GGA-PBEsol run on Ga4In2N2SbAs3 in P1 finished: polycrystalline transverse sound velocity = 2.626 km s⁻¹, elastic-constant Debye temperature TD = 317.6 K
MACE-MPA-0 (machine-learned potential) run on ordered YZn2Al0.5Ga1.5 in C222 finished: polycrystalline transverse sound velocity = 2.749 km s⁻¹, elastic-constant Debye temperature TD = 344.5 K
SG4 run on ordered Zr0.25Ti0.75AgIn in P-43m finished: polycrystalline transverse sound velocity = 2.196 km s⁻¹, elastic-constant Debye temperature TD = 266.9 K
HSE06 hybrid DFT run on Li2TlRhO4 in P2/m finished: polycrystalline transverse sound velocity = 2.224 km s⁻¹, elastic-constant Debye temperature TD = 339.1 K